Calculated properties

When Mg2TiPd3 (space group P-3m1, trigonal) (wavelength: 633, thickness: 10) is calculated with PBEsol, the yellowness (b*) is 11, the C* is 11, the solar absorptance of a flat surface is 38 %, the visible light transmittance of a film 10 nm thick is 32 %, the width of the spectral range with hyperbolic behavior is 0.00 eV and the ΔR between polarizations at 633 nm is 1 points.
When Tl3Cu2Se3 (space group P4mm, tetragonal) (wavelength: 633, thickness: 10) is calculated with r2SCAN, the yellowness (b*) is 2, the C* is 3, the solar absorptance of a flat surface is 62 %, the visible light transmittance of a film 10 nm thick is 30 %, the width of the spectral range with hyperbolic behavior is 0.00 eV and the ΔR between polarizations at 633 nm is 1 points.
We ran r²SCAN+rVV10 on CaIn5N2 (space group P-3m1, trigonal) (wavelength: 633, thickness: 10) and found that its yellowness (b*) is 8, its C* is 8, its solar absorptance of a flat surface is 27 %, its visible light transmittance of a film 10 nm thick is 29 %, its width of the spectral range with hyperbolic behavior is 0.15 eV and its ΔR between polarizations at 633 nm is 13 points.
When WNi4P16 (space group C2/c, monoclinic) (wavelength: 633, thickness: 10) is calculated with r2SCAN, the yellowness (b*) is -1, the C* is 1, the solar absorptance of a flat surface is 50 %, the visible light transmittance of a film 10 nm thick is 21 %, the width of the spectral range with hyperbolic behavior is 0.00 eV and the ΔR between polarizations at 633 nm is 6 points.
We ran PBEsol on LiGe (space group P4/mmm) (wavelength: 633, thickness: 10) and found that its yellowness (b*) is 13, its C* is 14, its solar absorptance of a flat surface is 16 %, its visible light transmittance of a film 10 nm thick is 31 %, its width of the spectral range with hyperbolic behavior is 1.02 eV and its ΔR between polarizations at 633 nm is 7 points.
When Sr2PtSiC6 (space group P-6m2) (wavelength: 633, thickness: 10) is calculated with PBEsol, the yellowness (b*) is 32, the C* is 32, the solar absorptance of a flat surface is 44 %, the visible light transmittance of a film 10 nm thick is 66 %, the width of the spectral range with hyperbolic behavior is 0.89 eV and the ΔR between polarizations at 633 nm is 46 points.
When CaCu3Ga2 (space group Cmmm, orthorhombic) (wavelength: 555, thickness: 10) is calculated with PBEsol, the yellowness (b*) is 10, the C* is 10, the solar absorptance of a flat surface is 30 %, the visible light transmittance of a film 10 nm thick is 35 %, the width of the spectral range with hyperbolic behavior is 0.00 eV and the ΔR between polarizations at 555 nm is 3 points.
We ran PBEsol on KZr3C2O2 (space group R-3m, rhombohedral) (wavelength: 633, thickness: 10) and found that its yellowness (b*) is 3, its C* is 18, its solar absorptance of a flat surface is 59 %, its visible light transmittance of a film 10 nm thick is 60 %, its width of the spectral range with hyperbolic behavior is 0.91 eV and its ΔR between polarizations at 633 nm is 9 points.